DFT results

At the DFT-LDA level, CoSb6Se2 [P-62m] (remark: without LO-TO splitting) shows a highest-frequency Γ mode without LO–TO splitting of 185 cm-1.